The (010) face of scandium hafnium palladium germanide (Sc2HfPd3Ge3) [#38] (11.6 Å thick film) was studied in r²SCAN, where its E_surf equals 1.8 J/m2.

Within r²SCAN, the intermetallic Ti2V2Ir(110) surface [#139] (6.4 Å thick film) is found to have an E_surf of 2.5 J/m2.

Within BEEF-vdW, the intermetallic MnFe2PdNi2(110) surface [#123] (5.5 Å thick film) (remark: doubtful: it includes the strain energy of another functional's geometry) is found to have an E_surf of 1.8 J/m2.

Within PBEsol, the (11-20) face of lithium zinc nitride (Li4ZnN2) [#166] (9.0 Å thick film) is found to have an E_surf of 0.9 J/m2.

Within PBEsol, the intermetallic Mg3La2Pd2(100) surface [#12] (14.4 Å thick film) is found to have an E_surf of 1.1 J/m2.

Within optPBE-vdW, the (010) surface of Pu2Pt [Pnma] (8.2 Å film) (remark: doubtful: it includes the strain energy of another functional's geometry) is found to have an E_surf of 1.1 J/m2.

The (010) surface of Ag4CuIn [Amm2] (4.4 Å film) was studied in r²SCAN, where its E_surf equals 1.0 J/m2.

the intermetallic CoCuSn6(10-10) surface [#148] (3.5 Å thick film) was studied in PBEsol, where its E_surf equals 0.7 J/m2.

Within HISS, the (100) face of palladium telluride (Pd8Te) [#139] (8.3 Å thick film) (remark: doubtful: it includes the strain energy of another functional's geometry) is found to have an E_surf of 1.4 J/m2.

Within SevenNet-l3i5 (machine-learned potential), the intermetallic ErNiAl(10-10) surface [#189] (6.0 Å thick film) is found to have an E_surf of 1.1 J/m2.

Within r2SCAN+SOC, the (10-10) surface of LaIr [P63/mmc] (11.5 Å film) is found to have an E_surf of 1.0 J/m2.

The (100) surface of CrRh3 [I4/mmm] (7.5 Å film) was studied in MACE-MPA-0 (machine-learned potential), where its E_surf equals 2.3 J/m2.

Within LDA, the ordered RbCl0.8I0.2(100) surface [#12] (13.6 Å thick film) (remark: doubtful: it includes the strain energy of another functional's geometry) is found to have an E_surf of 0.4 J/m2.

the intermetallic MgLaPt(100) surface [#129] (8.4 Å thick film) was studied in PBEsol, where its E_surf equals 1.0 J/m2.

Within HSE06, the (100) face of lanthanum platinum aluminum silicide (LaPtAlSi2) [#107] (13.0 Å thick film) (remark: doubtful: it includes the strain energy of another functional's geometry) is found to have an E_surf of 1.1 J/m2.

Within MS0, the PbFCl-type NdSF(001) surface (6.8 Å thick film) (remark: doubtful: it includes the strain energy of another functional's geometry) is found to have an E_surf of 0.5 J/m2.